According to r2SCAN+rVV10, the band of the rock of CH3 bonded to N (the 3rd highest in wavenumber of 4 such; one mode per cell) at the reacting site before the step O-H* + O-SiMe2(NMe2)* → (O)2SiMe2* + HNMe2 (earlier: SiMe2(NMe2)2 binds at O-H and loses NMe2 as HNMe2) on SiO2 (amorphous, surface OH: 4.1 nm⁻²) (1.5 nm² supercell) (remark: such values missed their lab check in r2SCAN+rVV10; one small patch, and a learned potential made the glass) has an ω_harm of 1115 cm⁻¹. According to r2SCAN+rVV10, the band of the As-H stretch of AsH2 bonded to Ge (the higher in wavenumber of 2 such; one mode per cell) at the reacting site after the step AsH3(g) → AsH2* + H* (at neighbouring atoms of two dimers in one row (bare Ge and bare Ge)) on clean (2 × 1) Si(001) surface (2.4 nm² supercell) (remark: the product may have lower forms) has an ω_harm of 2155 cm⁻¹, an anharmonic frequency (Morse estimate) of 2076 cm⁻¹ and a harmonic freq. (deuterated, H → D) of 1534 cm⁻¹. At the PBEsol level, the band of the bend of NH bonded to two Si (the 2nd highest in wavenumber of 4 such; one mode per cell) at the reacting site before the step N-HfCl3* + NH3 → N-HfCl2(NH2)* + HCl (earlier: HfCl4 binds at N-H and loses Cl as HCl) on β-phase Si3N4 (0001) surface with areal densities of 6.0 NH2/nm² and 6.0 NH/nm² (1.5 nm² supercell) (remark: such values missed their lab check in r2SCAN+rVV10) shows an ω_harm of 1120 cm⁻¹. At the r2SCAN+rVV10 level, the band of the Mo-O stretch of O bonded to Al and Mo (one mode per cell) at the reacting site after the step O-H* + MoF6 → O-MoF5* + HF on hydroxylated α-Al2O3(0001), with 15.3 bridging OH per nm² (1.4 nm² cell) (remark: such values missed their lab check in r2SCAN+rVV10; the product may have lower forms) shows an ω_harm of 873 cm⁻¹ and a harmonic freq. (deuterated, H → D) of 874 cm⁻¹.